Compound; Symmetry; Case; Method; Remark; Result; lab value
Ce2Sr2O5; Pbam, orthorhombic; elements: metals; DFT-r2SCAN; -; energy cost of the most favourable interchange of two atoms of different species 0.04 eV; -
Pb2MgTeO6; R-3; (11-20) surface; r²SCAN+rVV10; -; surface energy γ 1.04 J m-2; -
HfMgN2; I41/amd, tetragonal; -; r²SCAN+rVV10; -; bulk modulus 210 GPa; -
scheelite gadolinium vanadate; -; -; DFT-r2SCAN; -; theoretical bandgap energy 3.26 eV; -
WLa6O12; R-3, rhombohedral; -; r²SCAN+rVV10; -; "mass per unit volume 6.66 g/cc; decomposition energy (negative if stable) -9 meV/atom; atomisation energy per atom 7.11 eV per atom"; -
Gd4HfN5; R-3m; dilute O solute; DFT-r2SCAN; -; "solution energy of O on the N site -6.70 eV; solution energy of O on the N site at saturation -0.06 eV; misfit volume of substitutional oxygen on the nitrogen sublattice -1.7 Å3"; -
K2Th5Sb6; R-3m; -; r²SCAN+rVV10; -; "mass per unit volume 6.77 g/cc; atomisation energy per atom 4.82 eV per atom; density of states at the Fermi energy 0.538 per eV per atom"; -
Zn2Ca6As2Se5; R-3m, rhombohedral; -; G0W0 with spin-orbit coupling; -; theoretical bandgap energy 1.78 eV; -
Cu3LuO6; C2/m, monoclinic; -; r²SCAN+U+rVV10; -; mean atomic volume 11.5 Å3/atom; -
Pd2MgCa2; Immm, orthorhombic; -; DFT-r2SCAN; -; theoretical bandgap energy 0.00 eV; -
Ba2Ca2SnTe5; C2; -; DFT-HSE06; -; "theoretical direct band gap 2.26 eV; bandgap calculated with spin–orbit coupling (SOC) 2.12 eV; mass per unit volume 4.94 g/cc; decomposition energy (negative if stable) 55 meV/atom"; -
lithium indium oxide (LiInO2); R-3m, rhombohedral; (10-14) face; DFT-r2SCAN; -; surface energy γ 0.83 J m-2; -
BaBi2Se4; R-3m; -; G0W0@r²SCAN (with r²SCAN's spin-orbit coupling added); -; "theoretical lowest direct energy gap at the G0W0 level including spin–orbit interaction 0.64 eV; theoretical ΔE_g (direct minus fundamental, SOC-corrected G0W0) 0.00 eV"; -
V5FeCoN7; P3m1, trigonal; -; DFT-r2SCAN; the magnetic order is undecided; magnetization M 0.22 μB per atom; -
Cr4BaS7; P21/c, monoclinic; -; DFT-r2SCAN; -; "shear elastic modulus 36 GPa; elastic modulus 90 GPa"; -
CdLi2Cl4; Fd-3m, cubic; -; r²SCAN+rVV10; -; "splitting between the lowest and next conduction bands at the conduction band minimum 0.59 eV; smallest energy separation to the next band among states near the valence band maximum 0.00 eV; minimum eigenvalue of the hole effective-mass tensor 2.02 m₀; m_h* along the heaviest direction 2.02 m₀; splitting between the spin-up and spin-down valence band maxima 0.00 eV; energy separation to the next band at the valence band maximum 0.07 eV"; -
Ga5Cd7Zr20N12; P3m1, trigonal; -; DFT-r2SCAN; -; "mass per unit volume 7.27 g/cc; decomposition energy (negative if stable) 91 meV/atom; atomisation energy per atom 5.57 eV per atom; density of states at the Fermi energy 0.47 per eV per atom"; -
Ga3CuSe5; C222, orthorhombic; -; DFT-HSE06; -; theoretical bandgap energy 0.61 eV; Ga3CuSe5 (phase not stated): band gap = 1.8 eV
BePtZr; Pnma, orthorhombic; -; DFT-r2SCAN; -; "mass per unit volume 10.82 g/cc; atomisation energy per atom 5.97 eV per atom; density of states at the Fermi energy 0.525 per eV per atom"; -
WZr3C4; P63/mmc, hexagonal; dilute solid solution of copper; DFT-r2SCAN; -; "enthalpy of solution of Cu 2.61 eV; solution enthalpy ΔH_sol of Cu at the solid solubility limit 2.61 eV; relaxation volume of the Cu solute 10.8 Å3; ΔH_sol(saturation) − ΔH_sol(elemental reference) 0.00 eV"; -
Sn5O6; P21/c, monoclinic; -; r²SCAN+rVV10; -; mean atomic volume 17.2 Å3/atom; -
ScSrLiN2; P21/c, monoclinic; -; DFT-HSE06; -; theoretical bandgap energy 3.20 eV; -
In2Se2S; R3m; -; DFT-HSE06; -; "theoretical direct band gap 1.59 eV; bandgap calculated with spin–orbit coupling (SOC) 1.43 eV"; -
(100) Sr3As4 surface; Fdd2, orthorhombic; -; r²SCAN+rVV10; -; surface energy γ 0.69 J m-2; -